tetragonal As2 La1 Ni1 (P4/nmm, tetragonal), +1% biaxial strain in the (001) plane; PBEsol; volume: 20 Å³ per atom
tetragonal Be1 Hg4 Se5 (I-4, tetragonal); r2SCAN+D3(BJ) (remark: doubtful: it includes the strain energy of another functional's geometry); energy of formation: -0.3 eV per atom
rhombohedral Na1 O3 Ru1 (R-3c, rhombohedral); PBEsol (remark: not the ground state; doubtful); energy of formation: -1.2 eV per atom
Ir2VAl (Fm-3m), on the lattice of Mn2VAl; MVS; net moment: 0.5 μB per atom
monoclinic Al1 Ga1 In2 P3 Sb1 (Pm, monoclinic), -0.8% biaxial strain in the (001) plane; PBEsol; energy relative to the unstrained cell: 1.483 meV/atom; mean in-plane stress, positive in tension: -1.165 GPa
cubic Pd3 W1 (Pm-3n, cubic), on the lattice of WNi3; LDA; computed band gap: 0.0 eV
ZrAg5 (P4/mmm); PBEsol (remark: doubtful: two programs disagree under PBEsol); refractive index at 193 nm: 0.982
Cr3Si-type Mo3Pt, at 5 GPa; LAK; density of states within about 0.2 eV of the Fermi level: 1.082 states/eV per atom
YTi2As3 (I4/mmm), on the lattice of YSc2As3; PBEsol; density of states within about 0.2 eV of the Fermi level: 0.870 states/eV per atom
orthorhombic Al1 B1 In2 N4 (Amm2, orthorhombic); r2SCAN; density: 5.838 g/cm³; mean distance to the nearest neighbour: 1.807 Å; lattice constant a: 3.182 Å; lattice constant b: 6.242 Å; lattice constant c: 9.266 Å; mean distance from the N site to its first shell of neighbours: 1.839 Å
Fe4Pt4Ni (I4/mmm), at 8 GPa; HSE12; density of states within about 0.2 eV of the Fermi level: 0.312 states/eV per atom; spin polarisation near the Fermi level: -41.12 %; largest spin moment on one atom: 3.463 μB
ZrSn2Se6 (P-3m1); r2SCAN+rVV10; hole mass (harmonic mean over directions): 0.661 m_e